Calculated properties

[r2SCAN+U] Li3UO4 (I4/mmm): total magnetic moment per atom = 0.00 Bohr magnetons per atom
[r2SCAN+rVV10] AuNaTe (P63/mmc): total magnetic moment per atom = 0.00 Bohr magnetons per atom
[DFT-r2SCAN] CaNb2O6 (Pbcn): total magnetic moment per atom = 0.00 Bohr magnetons per atom
[DFT-r2SCAN] FeLiAs (P4/nmm): total magnetic moment per atom = 0.00 Bohr magnetons per atom
[r2SCAN+U] CuCrTeO6 (P21) (remark: the magnetic order is undecided): total magnetic moment per atom = 0.00 Bohr magnetons per atom
[DFT-r2SCAN] TiAl4O8 (C2/m): total magnetic moment per atom = 0.00 Bohr magnetons per atom
[DFT-r2SCAN] GaK3O3 (C2/m): total magnetic moment per atom = 0.00 Bohr magnetons per atom
[DFT-r2SCAN] Ca4Nb2O9 (P-3c1): total magnetic moment per atom = 0.00 Bohr magnetons per atom
[DFT-r2SCAN] CaLaAlO4 (Cmcm): total magnetic moment per atom = 0.00 Bohr magnetons per atom
[DFT-r2SCAN] Al2MnSi (P21/c): total magnetic moment per atom = 0.00 Bohr magnetons per atom
[r2SCAN+rVV10] BiTeO4 (Cc): total magnetic moment per atom = 0.00 Bohr magnetons per atom
[DFT-r2SCAN] HfLiNaO3 (C2/c): total magnetic moment per atom = 0.00 Bohr magnetons per atom
[r2SCAN+U] goldmanite (V2Ca3Si3O12) (remark: the magnetic order is undecided): total magnetic moment per atom = 0.20 Bohr magnetons per atom
[HSE06+D3] AlSe (R-3m): total magnetic moment per atom = 0.00 Bohr magnetons per atom
[DFT-r2SCAN] AlAuY (Pnma): total magnetic moment per atom = 0.00 Bohr magnetons per atom
[DFT-r2SCAN] SnPd2BaAs (I4/mmm): total magnetic moment per atom = 0.00 Bohr magnetons per atom
[DFT-r2SCAN] PbNb5Se8 (C2/m) (remark: the magnetic order is undecided): total magnetic moment per atom = 0.02 Bohr magnetons per atom
[r2SCAN+rVV10] FeNbSb half-Heusler: total magnetic moment per atom = 0.00 Bohr magnetons per atom
[DFT-r2SCAN] Gd(CN2)F (Cmcm): total magnetic moment per atom = 0.00 Bohr magnetons per atom
[DFT-r2SCAN] Ca2Ga2O5 (Ima2): total magnetic moment per atom = 0.00 Bohr magnetons per atom
[r2SCAN+rVV10] HgSiSb2 (I-42d): total magnetic moment per atom = 0.00 Bohr magnetons per atom
[DFT-r2SCAN] In8CoY2 (P4/mmm) (remark: the magnetic order is undecided): total magnetic moment per atom = 0.00 Bohr magnetons per atom
[DFT-r2SCAN] TiSm3Sb5 (P63/mcm) (remark: 4f moments left out): total magnetic moment per atom = 0.00 Bohr magnetons per atom
[DFT-r2SCAN] Ac4N3 (R-3m): total magnetic moment per atom = 0.00 Bohr magnetons per atom